| Formula | System | Functional | Shortest distance from the molecule's H to the surface's Mo [Å] | Shortest distance from the molecule's Mo to an inhibitor's O [Å] | Height of the precursor's Mo above the undisturbed layer's top heavy atom [Å] | Net Bader charge of the adsorbed molecule [e] |
|---|---|---|---|---|---|---|
| pristine Mo(110) | bis(cyclopentadienyl)dihydridomolybdenum adsorbed on a full inhibitor layer of acetic acid (bound by AcOH → C2H3O* + O* + ½ H2; 3.9 per nm²), less one molecule per cell,, lateral cell area: 1.54 nm² | r2SCAN+rVV10 | 1.90 | 2.10 | -0.4 | 0.25 |